Compound & Space group & Method & Result \\
\hline
triclinic K$_{3}$Ge & P1 & r²SCAN & lowest plasma frequency of any direction 1.37 eV; highest plasma frequency of any direction 2.15 eV; plasma frequency along a 2.15 eV; plasma frequency along b 1.45 eV; plasma frequency along c 1.48 eV; root-mean-square Fermi velocity 3.71 10⁵ m/s \\
trigonal Sr$_{3}$Ca$_{2}$Pt$_{4}$Zn$_{2}$P$_{6}$ & P$\bar{3}$m1 & r²SCAN & lowest plasma frequency of any direction 0.10 eV; highest plasma frequency of any direction 5.39 eV; resistivity times mean free path 20.8 10⁻¹⁶ Ω m²; resistivity times mean free path, along the best axis 13.9 10⁻¹⁶ Ω m²; root-mean-square Fermi velocity 6.85 10⁵ m/s; ratio of the middle to the lowest plasma frequency 18.0 \\
hexagonal TaC & P6$_{3}$/mmc & r²SCAN & lowest plasma frequency of any direction 3.20 eV; highest plasma frequency of any direction 4.24 eV; plasma frequency along a 4.24 eV; plasma frequency along b 4.24 eV; plasma frequency along c 3.20 eV; root-mean-square Fermi velocity 5.86 10⁵ m/s \\
trigonal La$_{8}$Ti$_{3}$W$_{13}$O$_{51}$ & P3m1 & r²SCAN & lowest plasma frequency of any direction 0.04 eV; highest plasma frequency of any direction 3.35 eV; plasma frequency along a 3.35 eV; plasma frequency along b 3.35 eV; plasma frequency along c 0.04 eV; root-mean-square Fermi velocity 5.21 10⁵ m/s \\